(100) tetragonal NbSe₄ surface in P4/mcc, slab thickness = 17.6 Å | r2SCAN | vacuum work function 5.49 eV
CaAg2Cu9 in C2/m, neutral Ag vacancy, 36-atom cell | r2SCAN | density of states within about 0.4 eV of the Fermi energy 0.320 states/eV per atom
tetragonal Rb₂MgZnF₆ in P4/mmm, neutral point defect V_Rb, 30 atoms/cell | LDA | computed widest DOS gap near the Fermi level E_F 5.336 eV | computed electronic gap between occupied and empty levels 0.000 eV
orthorhombic MgPt₄Ni₃Pd in Fmm2 | PBEsol | ΔE_f -0.19 eV atom⁻¹
(110) tetragonal MgScHfFe surface in P4mm, slab thickness = 8.6 Å | WC | vacuum work function 3.24 eV
tetragonal LaScTiIr₂ in I4̄m2 | PBEsol | density of states within about 0.2 eV of the Fermi energy 0.929 states/eV per atom | VRH shear modulus G 16.75 GPa | polycrystalline Young's modulus (Hill) 48.17 GPa | elastic stiffness coefficient c11 148.7 GPa | elastic stiffness coefficient c12 124.8 GPa | elastic stiffness coefficient c13 108.9 GPa
(110) tetragonal ScTi₄Ir₅ surface in P4/mmm, slab thickness = 8.3 Å | LDA (remark: doubtful: it includes the strain energy of another functional's geometry) | specific surface energy 2.80 J/m2
In4SnO8 in C2/m, neutral In vacancy (4-fold site), 26-atom cell | HSE06 | computed electronic gap between occupied and empty levels 1.867 eV | cell spin magnetic moment 3 Bohr magnetons | largest on-site spin moment 0.765 Bohr magnetons
tetragonal Ti₅Co₄Cu in P4/mmm | EAM (force field) (remark: without LO-TO splitting) | ω_max(Γ) 268 cm^-1
SbVO4 in P21/c | PBEsol (remark: not the ground state) | computed band gap 0.00 eV
orthorhombic Ta₂Ni₃Rh in Amm2 | optPBE-vdW | density of states within about 0.4 eV of the Fermi energy 0.590 states/eV per atom
RbKAg2Te2 in P-3m1 | PBEsol | Debye temperature (elastic) 182.6 K
(010) orthorhombic TiWB₂ surface in Pmc2₁, slab thickness = 4.5 Å | HISS | vacuum work function 4.58 eV
Ni2Se3 in R-3 | optB88-vdW | density of states within about 0.4 eV of the Fermi energy 0.582 states/eV per atom
BaAl2S4, (100) film, about 8 Å thick (on the ordered crystal's own axes) | r2SCAN | EA 2.59 eV
Cu3Au-type TiPt₃, point defect Co_Pt, 1 out of 24 | vdW-DF-cx (remark: doubtful: it includes the strain energy of another functional's geometry) | substitution energy 0.44 eV
tetragonal Pd₅BiSe₂ in I4/mmm, two-dimensional (2D) nanosheet, thickness 1 layer | HSE06+D3(BJ) | vacuum work function 4.94 eV
hexagonal Y₆PtIn₂ in P6̄2m, neutral point defect Ptᵢ, 27 atoms/cell | HSE06 | density of states within about 0.4 eV of the Fermi energy 0.812 states/eV per atom
tetragonal Hf₄CuP in P4/mcc, point defect Ni_Cu, 1 out of 4 | r2SCAN | cell parameter a 6.412 Å | unit cell dimension c 5.252 Å | ⟨d_NN⟩ (dopant site, 10-fold coordination) 2.718 Å | relative variation of the volume per atom -0.366 %
(100) orthorhombic ordered Hg₀.₅Zn₀.₅Se surface in Pna2₁, slab thickness = 14.3 Å | r²SCAN+D4 | EA 4.65 eV
orthorhombic BaPtPdAl₂ in Cmme, point defect Sr_Ba, 1 out of 6 | PBEsol | cell parameter a 6.261 Å | lattice constant b 6.333 Å | unit cell dimension c 10.26 Å | ⟨d_NN⟩ (dopant site, 18-fold coordination) 3.426 Å | relative variation of the volume per atom -0.869 %
monoclinic NaAlSe₂ in C2/c | HSEsol | computed band gap 3.48 eV
tetragonal MgHf₄Zr₅ in P4/mmm, neutral point defect Nᵢ, relative to the pure elements, supercell of 40 atoms | r²SCAN+SOC (remark: doubtful: it includes the strain energy of another functional's geometry) | E_f -4.09 eV
monoclinic Zn₂Sn₂As₃Sb in C2 | PBEsol | computed electronic gap between occupied and empty levels 0.000 eV